Computed values

Sn₂SSeTe₂ (P3m1) was studied in PBE+D3(BJ), where its average DOS within approximately ±0.4 eV of the Fermi level equals 0.378 states/eV per atom. W(Ti) in δ-TiH₂ (Fm3̄m) (1 in 16) was studied in revTPSS, where its average DOS within approximately ±0.4 eV of the Fermi level equals 0.456 states/eV per atom. Within LDA, Cl substituting for O (site 1 of 7) in Ba2Ti6O13 (C2/m) (7.69% Cl) (remark: doubtful) is found to have an average DOS within approximately ±0.4 eV of the Fermi level of 0.277 states/eV per atom. Se substituting for S (site 4 of 4) in 6R-TaS2 (R3m) (1 in 16) was studied in rVV10, where its average DOS within approximately ±0.4 eV of the Fermi level equals 0.517 states/eV per atom. Within PBEsol, neutral V(Li) in LiRuIn₂ (Fm3̄m) (32-atom cell) is found to have an average DOS within approximately ±0.4 eV of the Fermi level of 0.469 states/eV per atom. Within LDA+SOC, LiMg₂Pt (R3̄m) (under +2% of biaxial strain in the (111) plane) is found to have an average DOS within approximately ±0.4 eV of the Fermi level of 0.354 states/eV per atom. Within LDA, cubic SrNbO₃ is found to have an average DOS within approximately ±0.4 eV of the Fermi level of 0.247 states/eV per atom. Within PBE, a vanadium-for-Ti substitution in C54-TiSi₂ (8.33% V) is found to have an average DOS within approximately ±0.4 eV of the Fermi level of 0.355 states/eV per atom. Within r2SCAN, neutral V(Li) (11-fold site) in Li₂Si (R3̄m) (24-atom cell) is found to have an average DOS within approximately ±0.4 eV of the Fermi level of 0.172 states/eV per atom. Within PBE, neutral Ge(Si) in WGeSi (I4mm) (27-atom cell) is found to have an average DOS within approximately ±0.4 eV of the Fermi level of 0.203 states/eV per atom. Within PBEsol, LaRu₃B₂ (P6/mmm) is found to have an average DOS within approximately ±0.4 eV of the Fermi level of 0.752 states/eV per atom, a Hill shear modulus of 104.3 GPa, a polycrystalline Young's modulus (Hill) of 271.7 GPa, a C11 of 375.8 GPa, a C12 of 174.4 GPa and a C13 of 149.3 GPa. Within PBE, Zn(Al) (site 1 of 2) in D022 TaAl₃ (2.08% Zn) is found to have an average DOS within approximately ±0.4 eV of the Fermi level of 0.188 states/eV per atom. Within SCAN, Sc(Sr) in Sr₂TiNbO₆ (I4/m) (1 in 6) is found to have an average DOS within approximately ±0.4 eV of the Fermi level of 0.313 states/eV per atom. Within RPBE, CoNiPd2Ge2Si2 (Pm) is found to have an average DOS within approximately ±0.4 eV of the Fermi level of 0.355 states/eV per atom. Mg(Au) (next to 2 Ag, 6 Au and 4 Pd) in PdAu₂Ag (P2/m) (25% Mg) was studied in PBE, where its average DOS within approximately ±0.4 eV of the Fermi level equals 0.270 states/eV per atom. Within PBEsol, Ti4In2CN (P-3m1) is found to have an average DOS within approximately ±0.4 eV of the Fermi level of 0.421 states/eV per atom. Within GFN1-xTB (tight binding), neutral Si(C) in Si₂CGe (P6₃mc) (32-atom cell) is found to have an average DOS within approximately ±0.4 eV of the Fermi level of 0.094 states/eV per atom. Within PBE, neutral V(Ir) in RuIr (R3̄m) (32-atom cell) is found to have an average DOS within approximately ±0.4 eV of the Fermi level of 1.039 states/eV per atom. A neutral C vacancy (site 1 of 3) in Hf3ZrC4 (Pmmm) (32-atom cell) was studied in PBE, where its average DOS within approximately ±0.4 eV of the Fermi level equals 0.198 states/eV per atom. CdCoO2 (R-3m) was studied in PBEsol, where its average DOS within approximately ±0.4 eV of the Fermi level equals 0.758 states/eV per atom, its spin polarization near the Fermi level equals -92.29 % and its maximum atom-resolved spin moment equals 2.518 μ_B. Within LDA, neutral Teᵢ in TiSnS₃Te (P3m1) (24-atom cell) is found to have an average DOS within approximately ±0.4 eV of the Fermi level of 0.370 states/eV per atom. A neutral W vacancy (site 1 of 3) in NbW3S2Se6 (P1) (24-atom cell) was studied in r2SCAN, where its average DOS within approximately ±0.4 eV of the Fermi level equals 0.427 states/eV per atom. LiMg₂Ga (Fm3̄m) was studied in LDA (remark: doubtful: the k-mesh, or the interpolation on it, may be too coarse), where its average DOS within approximately ±0.4 eV of the Fermi level equals 0.212 states/eV per atom. Within LDA, Bi substituting for Ti in TiTaCN (R3m) (1 in 13) is found to have an average DOS within approximately ±0.4 eV of the Fermi level of 0.326 states/eV per atom. BaPb3 (R-3m) was studied in r2SCAN, where its average DOS within approximately ±0.4 eV of the Fermi level equals 0.478 states/eV per atom. Within SCAN, Cl substituting for O (site 3 of 4) in YBCO (YBa2Cu3O7) (14.3% Cl) (remark: doubtful) is found to have an average DOS within approximately ±0.4 eV of the Fermi level of 0.321 states/eV per atom. A neutral vanadium-on-Mo antisite in MoVS₄ (P6̄m2) (24-atom cell) was studied in PBE, where its average DOS within approximately ±0.4 eV of the Fermi level equals 0.391 states/eV per atom, its spin polarization near the Fermi level equals -19.02 %, its cell spin magnetic moment equals 3.417 μ_B and its maximum atom-resolved spin moment equals 0.895 μ_B. ZrTiCoSi2 (I-4m2) was studied in PBEsol, where its average DOS within approximately ±0.4 eV of the Fermi level equals 0.864 states/eV per atom, its spin polarization near the Fermi level equals 19.28 % and its maximum atom-resolved spin moment equals 0.588 μ_B. Neutral V(Ga) (site 2 of 4) in Ga₆SbBi₅ (Pmm2) (24-atom cell) was studied in LDA, where its average DOS within approximately ±0.4 eV of the Fermi level equals 0.358 states/eV per atom. P(S) in Janus PtSSe (1 in 9) was studied in optB88-vdW, where its average DOS within approximately ±0.4 eV of the Fermi level equals 0.194 states/eV per atom. Within LDA, Bi(Sn) (next to 4 Ge) in ordered Sn₀.₂₅Ge₀.₆₂₅Si₀.₁₂₅ (R3m) (25% Bi) is found to have an average DOS within approximately ±0.4 eV of the Fermi level of 0.218 states/eV per atom. Within r2SCAN, Zr₄Nb₂CN₅ (P2/m) (close pair) is found to have an average DOS within approximately ±0.4 eV of the Fermi level of 0.331 states/eV per atom.